First-principles data

titanium niobium tin boride TiNbSnB (space group No. 187) by r2SCAN meta-GGA → plasma frequency 3.50 eV, rms Fermi velocity 4.68 ×10⁵ m/s, resistivity times mean free path 21.4 ×10⁻¹⁶ Ω m², lowest plasma frequency 1.89 eV, highest plasma frequency 4.08 eV, resistivity times mean free path along best axis 16.0 ×10⁻¹⁶ Ω m²
Zr5N6 (space group C2/m) by r2SCAN meta-GGA → plasma frequency 4.40 eV, rms Fermi velocity 6.16 ×10⁵ m/s, resistivity times mean free path 16.2 ×10⁻¹⁶ Ω m², lowest plasma frequency 4.08 eV, highest plasma frequency 4.73 eV, resistivity times mean free path along best axis 14.2 ×10⁻¹⁶ Ω m²
strontium calcium yttrium selenide SrCaY2Se4 (space group No. 10) by r²SCAN+rVV10 → plasma frequency 4.23 eV, rms Fermi velocity 6.92 ×10⁵ m/s, resistivity times mean free path 19.8 ×10⁻¹⁶ Ω m², lowest plasma frequency 3.51 eV, highest plasma frequency 4.60 eV, resistivity times mean free path along best axis 17.0 ×10⁻¹⁶ Ω m²
Y3MnGa12 intermetallic (space group No. 123) by r2SCAN meta-GGA → plasma frequency 5.32 eV, rms Fermi velocity 7.25 ×10⁵ m/s, resistivity times mean free path 13.8 ×10⁻¹⁶ Ω m², lowest plasma frequency 4.70 eV, highest plasma frequency 5.60 eV, resistivity times mean free path along best axis 12.6 ×10⁻¹⁶ Ω m²
lutetium thallium nitride Lu3TlN (space group No. 221) by r2SCAN meta-GGA → plasma frequency 3.35 eV, rms Fermi velocity 4.93 ×10⁵ m/s, resistivity times mean free path 21.6 ×10⁻¹⁶ Ω m²
Y5Ag4Zn intermetallic (space group No. 123) by r2SCAN meta-GGA → plasma frequency 4.17 eV, rms Fermi velocity 5.16 ×10⁵ m/s, resistivity times mean free path 15.2 ×10⁻¹⁶ Ω m², lowest plasma frequency 3.70 eV, highest plasma frequency 4.38 eV, resistivity times mean free path along best axis 13.5 ×10⁻¹⁶ Ω m²
filled skutterudite BaPt4Ge12 by r2SCAN meta-GGA → plasma frequency 3.37 eV, rms Fermi velocity 4.02 ×10⁵ m/s, resistivity times mean free path 19.6 ×10⁻¹⁶ Ω m²
BaSrAl4 (space group F-43m) by r2SCAN meta-GGA → plasma frequency 4.83 eV, rms Fermi velocity 6.84 ×10⁵ m/s, resistivity times mean free path 14.9 ×10⁻¹⁶ Ω m²
Y2Cu5Zn12 intermetallic (space group No. 166) by r2SCAN meta-GGA → plasma frequency 4.64 eV, rms Fermi velocity 6.04 ×10⁵ m/s, resistivity times mean free path 14.9 ×10⁻¹⁶ Ω m², lowest plasma frequency 4.32 eV, highest plasma frequency 5.21 eV, resistivity times mean free path along best axis 11.8 ×10⁻¹⁶ Ω m²
TaRhPt intermetallic (space group No. 44) by r2SCAN meta-GGA → plasma frequency 5.40 eV, rms Fermi velocity 5.32 ×10⁵ m/s, resistivity times mean free path 9.74 ×10⁻¹⁶ Ω m², lowest plasma frequency 4.16 eV, highest plasma frequency 6.89 eV, resistivity times mean free path along best axis 6.36 ×10⁻¹⁶ Ω m²
lanthanum gold germanide La6Au5Ge (space group No. 71) by r2SCAN meta-GGA → plasma frequency 2.93 eV, rms Fermi velocity 3.39 ×10⁵ m/s, resistivity times mean free path 22.4 ×10⁻¹⁶ Ω m², lowest plasma frequency 2.85 eV, highest plasma frequency 3.05 eV, resistivity times mean free path along best axis 20.7 ×10⁻¹⁶ Ω m²
La3Sc2Ga4 (space group C2/m) by r2SCAN meta-GGA → plasma frequency 2.07 eV, rms Fermi velocity 2.50 ×10⁵ m/s, resistivity times mean free path 31.2 ×10⁻¹⁶ Ω m², lowest plasma frequency 1.63 eV, highest plasma frequency 2.66 eV, resistivity times mean free path along best axis 21.3 ×10⁻¹⁶ Ω m²
gallium (space group No. 63) by r2SCAN meta-GGA → plasma frequency 10.66 eV, rms Fermi velocity 16.0 ×10⁵ m/s, resistivity times mean free path 7.23 ×10⁻¹⁶ Ω m², lowest plasma frequency 9.61 eV, highest plasma frequency 12.14 eV, resistivity times mean free path along best axis 5.63 ×10⁻¹⁶ Ω m²
Pd9Au2Bi intermetallic (space group No. 123) by r2SCAN meta-GGA → plasma frequency 2.99 eV, rms Fermi velocity 2.73 ×10⁵ m/s, resistivity times mean free path 18.6 ×10⁻¹⁶ Ω m², lowest plasma frequency 2.83 eV, highest plasma frequency 3.06 eV, resistivity times mean free path along best axis 17.7 ×10⁻¹⁶ Ω m²
Hf3Rh4Zn (space group R-3m) by r2SCAN meta-GGA → plasma frequency 4.57 eV, rms Fermi velocity 4.12 ×10⁵ m/s, resistivity times mean free path 10.5 ×10⁻¹⁶ Ω m², lowest plasma frequency 4.54 eV, highest plasma frequency 4.58 eV, resistivity times mean free path along best axis 10.2 ×10⁻¹⁶ Ω m²
Hf2Co5AlB2 (space group P4/mbm) by r2SCAN meta-GGA → plasma frequency 2.84 eV, rms Fermi velocity 3.64 ×10⁵ m/s, resistivity times mean free path 23.5 ×10⁻¹⁶ Ω m², lowest plasma frequency 1.75 eV, highest plasma frequency 4.26 eV, resistivity times mean free path along best axis 11.8 ×10⁻¹⁶ Ω m²
yttrium cobalt ruthenium carbide YCoRu2C (space group No. 123) by r2SCAN meta-GGA → plasma frequency 3.29 eV, rms Fermi velocity 3.71 ×10⁵ m/s, resistivity times mean free path 19.3 ×10⁻¹⁶ Ω m², lowest plasma frequency 3.20 eV, highest plasma frequency 3.47 eV, resistivity times mean free path along best axis 16.7 ×10⁻¹⁶ Ω m²
scandium ruthenium silicide ScRu2Si (space group No. 123) by r2SCAN meta-GGA → plasma frequency 5.36 eV, rms Fermi velocity 5.95 ×10⁵ m/s, resistivity times mean free path 10.8 ×10⁻¹⁶ Ω m², lowest plasma frequency 5.20 eV, highest plasma frequency 5.66 eV, resistivity times mean free path along best axis 9.55 ×10⁻¹⁶ Ω m²
Fe3Ir intermetallic (space group No. 123) by r2SCAN meta-GGA → plasma frequency 5.40 eV, rms Fermi velocity 6.41 ×10⁵ m/s, resistivity times mean free path 12.5 ×10⁻¹⁶ Ω m², lowest plasma frequency 5.36 eV, highest plasma frequency 5.42 eV, resistivity times mean free path along best axis 11.6 ×10⁻¹⁶ Ω m²
chromium manganese gallium carbide CrMn3Ga2C2 (space group No. 156) by r2SCAN meta-GGA → plasma frequency 1.76 eV, rms Fermi velocity 2.18 ×10⁵ m/s, resistivity times mean free path 44.0 ×10⁻¹⁶ Ω m², lowest plasma frequency 0.84 eV, highest plasma frequency 2.07 eV, resistivity times mean free path along best axis 32.1 ×10⁻¹⁶ Ω m²
La5Sc4Pt4 intermetallic (space group No. 87) by r2SCAN meta-GGA → plasma frequency 2.18 eV, rms Fermi velocity 2.13 ×10⁵ m/s, resistivity times mean free path 23.7 ×10⁻¹⁶ Ω m², lowest plasma frequency 2.12 eV, highest plasma frequency 2.28 eV, resistivity times mean free path along best axis 22.0 ×10⁻¹⁶ Ω m²
barium platinum germanide Ba2PtGe3 (space group No. 69) by r2SCAN meta-GGA → plasma frequency 2.63 eV, rms Fermi velocity 3.82 ×10⁵ m/s, resistivity times mean free path 30.9 ×10⁻¹⁶ Ω m², lowest plasma frequency 1.45 eV, highest plasma frequency 3.06 eV, resistivity times mean free path along best axis 23.5 ×10⁻¹⁶ Ω m²
Cr3Ni2Rh3 intermetallic (space group No. 71) by r2SCAN meta-GGA → plasma frequency 3.69 eV, rms Fermi velocity 2.76 ×10⁵ m/s, resistivity times mean free path 11.1 ×10⁻¹⁶ Ω m², lowest plasma frequency 2.04 eV, highest plasma frequency 4.41 eV, resistivity times mean free path along best axis 8.00 ×10⁻¹⁶ Ω m²
Sc5Ga2Al intermetallic (space group No. 140) by r2SCAN meta-GGA → plasma frequency 1.88 eV, rms Fermi velocity 1.90 ×10⁵ m/s, resistivity times mean free path 29.3 ×10⁻¹⁶ Ω m², lowest plasma frequency 1.65 eV, highest plasma frequency 1.99 eV, resistivity times mean free path along best axis 26.7 ×10⁻¹⁶ Ω m²